Calculated properties

## homogeneous gas-phase protolytic reaction between GeH3I and HI producing GeH2I2 and H2
PW6B95-D3(BJ)//ωB97X-D3(BJ) results
ΔrH(298 K): -67.6 kJ/mol